DFT results

Within TASK, cuprostibite (Cu₂Sb) (remark: not checked against measurements) is found to have a Sharvin conductance per unit area through the (001) plane of 0.555 ×10¹⁵ S/m², a Sharvin conductance per unit area through the (100) plane of 0.689 ×10¹⁵ S/m², a Sharvin conductance per unit area through the (110) plane of 0.676 ×10¹⁵ S/m², a Sharvin conductance per unit area through the (101) plane of 0.643 ×10¹⁵ S/m², a Sharvin conductance per unit area through the (111) plane of 0.650 ×10¹⁵ S/m² and an orientation-averaged ballistic conductance per unit area of 0.639 ×10¹⁵ S/m².